Task: estimate the RPBE + Boltzmann transport with electron-phonon scattering result for tetragonal Ag2Y in I4/mmm, No. 139 (remark: the same calculation in r2SCAN missed its lab check).
Answer: electron-phonon resistivity at 295 K along [100] 11.3 micro-ohm cm, electrical resistivity due to phonon scattering at 295 K, current along c 11.1 micro-ohm cm, 295 K lattice-scattering resistivity ρph (harmonic mean over the three principal axes) 11.2 micro-ohm cm and electron mean free path λ at 295 K, from the ρλ product and the phonon-limited resistivity 14.9 nm

Task: estimate the RPBE + Boltzmann transport with electron-phonon scattering result for cubic RuLu in Pm-3m, No. 221 (remark: the same calculation in r2SCAN missed its lab check).
Answer: ρph(295 K) 9.66 micro-ohm cm and electron mean free path λ at 295 K, from the ρλ product and the phonon-limited resistivity 7.13 nm

Q: What does PBEsol + Boltzmann transport with electron-phonon scattering give for Cu3Au-type InPt3 (remark: the same calculation in r2SCAN missed its lab check)?
A: The ρph(295 K) is 19.9 micro-ohm cm and the electron mean free path λ at 295 K, from the ρλ product and the phonon-limited resistivity is 4.78 nm.

Task: estimate the r²SCAN + Boltzmann transport with electron-phonon scattering result for D023 zirconium trialuminide (remark: this method missed its lab check).
Answer: electron-phonon resistivity at 295 K along [100] 8.36 micro-ohm cm, electrical resistivity due to phonon scattering at 295 K, current along c 16.4 micro-ohm cm, 295 K lattice-scattering resistivity ρph (harmonic mean over the three principal axes) 9.99 micro-ohm cm and electron mean free path λ at 295 K, from the ρλ product and the phonon-limited resistivity 19.1 nm

Q: What does PBEsol + Boltzmann transport with electron-phonon scattering give for cubic Tl3Ca in Pm-3m, No. 221 (remark: the same calculation in r2SCAN missed its lab check)?
A: The ρph(295 K) is 14.9 micro-ohm cm and the electron mean free path λ at 295 K, from the ρλ product and the phonon-limited resistivity is 6.39 nm.

Q: What does PBEsol + Boltzmann transport give for MoNi3 in Pmmn (with the a axis shorter than b) (remark: the same calculation in r2SCAN missed its lab check)?
A: The electron-phonon resistivity at 295 K along [100] is 44.6 micro-ohm cm, the ρph along the b axis at 295 K is 9.67 micro-ohm cm, the electrical resistivity due to phonon scattering at 295 K, current along c is 60.2 micro-ohm cm and the orientationally averaged phonon-limited resistivity at 295 K is 21.1 micro-ohm cm.

Q: What does r²SCAN + Boltzmann transport give for cubic AlPd in P2_13, No. 198 (remark: this method missed its lab check)?
A: The ρph(295 K) is 13.1 micro-ohm cm, the ρph(373 K) is 17.0 micro-ohm cm and the ρph(673 K) is 31.4 micro-ohm cm.

Task: estimate the PBEsol + Boltzmann transport result for A15 Mo3Ge (remark: the same calculation in r2SCAN missed its lab check).
Answer: ρph(295 K) 14.7 micro-ohm cm, ρph(373 K) 19.0 micro-ohm cm and ρph(673 K) 35.2 micro-ohm cm

Q: What does PBEsol + Boltzmann transport with electron-phonon scattering give for hexagonal zirconium monotelluride in P-6m2, No. 187 (remark: the same calculation in r2SCAN missed its lab check; its Fermi surface is small, so slight doping could change this greatly; may not be converged)?
A: The electron-phonon resistivity at 295 K along [100] is 45.7 micro-ohm cm, the electrical resistivity due to phonon scattering at 295 K, current along c is 29.2 micro-ohm cm, the 295 K lattice-scattering resistivity ρph (harmonic mean over the three principal axes) is 38.4 micro-ohm cm and the electron mean free path λ at 295 K, from the ρλ product and the phonon-limited resistivity is 54.4 nm.

Q: What does PBEsol + Boltzmann transport give for L12 Rh3Ti (remark: the same calculation in r2SCAN missed its lab check)?
A: The ρph(295 K) is 11.2 micro-ohm cm, the ρph(373 K) is 14.6 micro-ohm cm and the ρph(673 K) is 27.1 micro-ohm cm.

Task: estimate the r²SCAN + Boltzmann transport with electron-phonon scattering result for RuSn2 in I4/mcm (remark: this method missed its lab check).
Answer: electron-phonon resistivity at 295 K along [100] 17.8 micro-ohm cm, electrical resistivity due to phonon scattering at 295 K, current along c 34.0 micro-ohm cm, 295 K lattice-scattering resistivity ρph (harmonic mean over the three principal axes) 21.2 micro-ohm cm and electron mean free path λ at 295 K, from the ρλ product and the phonon-limited resistivity 5.06 nm

Task: estimate the PBEsol + Boltzmann transport result for CaCu5-type Cu5Y (remark: the same calculation in r2SCAN missed its lab check).
Answer: electron-phonon resistivity at 295 K along [100] 13.5 micro-ohm cm, electrical resistivity due to phonon scattering at 295 K, current along c 5.99 micro-ohm cm and orientationally averaged phonon-limited resistivity at 295 K 9.51 micro-ohm cm